Simulation summary

Crystal & Symmetry & System & Functional & Remark & Result \\
\hline
Ge$_3$PbC$_6$ & R3m & - & vdW-DF-cx & - & average DOS within approximately ±0.2 eV of the Fermi level 0.113 states/eV per atom \\
Zr$_3$AlN & Cmcm & uniaxial strain ∥ [010]: +3%, transverse dimensions constant & DFT-r2SCAN & - & average DOS within approximately ±0.2 eV of the Fermi level 0.536 states/eV per atom; strain energy 10.14 meV/atom; σ (uniaxial, tension positive) 5.931 GPa \\
In$_5$PSb$_4$ & Cmmm & external pressure of 2 GPa & DFT (LDA) & - & average DOS within approximately ±0.2 eV of the Fermi level 0.480 states/eV per atom \\
ScMn2 & Fd-3m & on the lattice of ScOs2 & HISS & - & average DOS within approximately ±0.2 eV of the Fermi level 0.645 states/eV per atom; spin polarization near E$_F$ -64.27 %; maximum local spin moment 3.901 μ_B \\
TaPtSe$_4$ & P2/m & external pressure of 2 GPa & DFT (LDA) & - & average DOS within approximately ±0.2 eV of the Fermi level 0.536 states/eV per atom \\
Ni2CuSn & Fm-3m & - & DFT-PBEsol & - & average DOS within approximately ±0.2 eV of the Fermi level 0.536 states/eV per atom; average electron speed at the Fermi level 6.251 10⁵ m/s \\
Sc$_4$Bi$_3$Se & Cmmm & external pressure of 4.5 GPa & mBEEF & - & average DOS within approximately ±0.2 eV of the Fermi level 0.338 states/eV per atom \\
Sc$_2$Zr$_3$Co$_2$ & C2/m & external pressure of 3 GPa & DFT-HSE06 & - & average DOS within approximately ±0.2 eV of the Fermi level 0.819 states/eV per atom \\
CoAu$_5$In$_2$Bi$_2$ & P3m1 & external pressure of 2 GPa & DFT-r2SCAN & doubtful & average DOS within approximately ±0.2 eV of the Fermi level 0.419 states/eV per atom \\
Zr$_2$CoGe & P2$_1$/m & under biaxial strain of +1% in the (010) plane & DFT-PBEsol & - & average DOS within approximately ±0.2 eV of the Fermi level 0.943 states/eV per atom; strain energy 1.758 meV/atom; average in-plane stress (σ$_{xx}$ + σ$_{yy}$)/2 (tensile > 0) 1.625 GPa \\
V$_4$W$_4$Sn & Imm2 & external pressure of 8 GPa & DFT-PBEsol & - & average DOS within approximately ±0.2 eV of the Fermi level 0.925 states/eV per atom \\
SrZrFe$_4$Ge$_4$ & C2/m & nonmagnetic calculation & DFT (LDA) & - & average DOS within approximately ±0.2 eV of the Fermi level 1.234 states/eV per atom \\
Nb2Si2CGe3 & Cmm2 & on the lattice of Pb2Si2CGe3 & DFT-PBEsol & - & average DOS within approximately ±0.2 eV of the Fermi level 0.884 states/eV per atom \\
Ta$_2$WTe$_3$S$_3$ & Cm & - & optPBE-vdW & - & average DOS within approximately ±0.2 eV of the Fermi level 0.287 states/eV per atom \\
CrPd$_3$ & I4/mmm & - & DFT-PBEsol & - & average DOS within approximately ±0.2 eV of the Fermi level 1.320 states/eV per atom; spin polarization near E$_F$ 54.17 %; maximum local spin moment 2.668 μ_B; E$_{MCA}$ (positive: easy axis, negative: easy plane) -0.001 meV/atom; volumetric magnetocrystalline anisotropy K$_{mc}$ (positive for easy axis, negative for easy plane) -0.008 MJ/m³; M$_{orb}$ for the most magnetic atomic species 0.030 μ_B \\
FePt$_3$Zn$_2$ & P4/mmm & - & HSE12s & - & average DOS within approximately ±0.2 eV of the Fermi level 0.289 states/eV per atom; spin polarization near E$_F$ -23.34 %; maximum local spin moment 3.941 μ_B \\
Zr2TaGe6 & C222 & - & MS0 & - & average DOS within approximately ±0.2 eV of the Fermi level 0.298 states/eV per atom \\
CoNiSi2 & P21 & +3.6% biaxial strain in the (010) plane & DFT-r2SCAN & doubtful: the average over energy may be far from the value at the Fermi level itself, and can even change the other way & average DOS within approximately ±0.2 eV of the Fermi level 0.394 states/eV per atom \\
MnCoP & P-62m & - & optB88-vdW & - & average DOS within approximately ±0.2 eV of the Fermi level 0.622 states/eV per atom; spin polarization near E$_F$ -29.72 %; maximum local spin moment 2.709 μ_B \\
Ta2WN3 & P-6 & - & DFT (LDA) & - & average DOS within approximately ±0.2 eV of the Fermi level 0.385 states/eV per atom \\
FeCu3 & I4/mmm & on the lattice of FeIr3 & r²SCAN+rVV10 & - & average DOS within approximately ±0.2 eV of the Fermi level 0.490 states/eV per atom; average electron speed at the Fermi level 5.289 10⁵ m/s; spin polarization near E$_F$ -40.27 %; maximum local spin moment 3.347 μ_B \\
La$_2$Cu$_6$Al & P$\bar{3}$m1 & - & MS-PBEl & - & average DOS within approximately ±0.2 eV of the Fermi level 0.541 states/eV per atom \\
VPSe & Immm & - & DFT-r2SCAN & - & average DOS within approximately ±0.2 eV of the Fermi level 0.389 states/eV per atom; spin polarization near E$_F$ 53.61 %; maximum local spin moment 0.914 μ_B \\
WPd$_6$Ga & P4/mmm & under biaxial strain of +1% in the (100) plane & DFT-PBEsol & - & average DOS within approximately ±0.2 eV of the Fermi level 0.693 states/eV per atom; strain energy 2.236 meV/atom; average in-plane stress (σ$_{xx}$ + σ$_{yy}$)/2 (tensile > 0) 2.603 GPa \\
ruthenium monoboride & Immm & - & optB88-vdW & - & average DOS within approximately ±0.2 eV of the Fermi level 0.327 states/eV per atom; average electron speed at the Fermi level 5.947 10⁵ m/s \\
S3 Se1 V1 W1 & R3m & lattice parameters set to NbWS₃Se values & rev-vdW-DF2 & - & average DOS within approximately ±0.2 eV of the Fermi level 0.295 states/eV per atom; spin polarization near E$_F$ -51.37 %; maximum local spin moment 0.750 μ_B \\
Cu$_3$SbS$_4$ & P$\bar{4}$3m & -3% (110) biaxial strain, out-of-plane dimension fixed & WC & - & average DOS within approximately ±0.2 eV of the Fermi level 0.262 states/eV per atom \\
Li8Pb & I4/mmm & - & DFT (LDA) & - & average DOS within approximately ±0.2 eV of the Fermi level 0.389 states/eV per atom \\
TaPd & P4/nmm & - & BLYP & - & average DOS within approximately ±0.2 eV of the Fermi level 0.723 states/eV per atom; average electron speed at the Fermi level 4.066 10⁵ m/s \\
Ba$_2$In$_6$Cd & P$\bar{3}$m1 & - & DFT-HSE06 & - & average DOS within approximately ±0.2 eV of the Fermi level 0.445 states/eV per atom \\
vanadium(IV) carbide & P6$_3$/mmc & starting prototype: wurtzite & vdW-DF & - & average DOS within approximately ±0.2 eV of the Fermi level 0.717 states/eV per atom; average electron speed at the Fermi level 3.427 10⁵ m/s \\
Ge$_2$TeSe$_6$ & P$\bar{3}$1m & - & rev-vdW-DF2 & - & average DOS within approximately ±0.2 eV of the Fermi level 0.215 states/eV per atom \\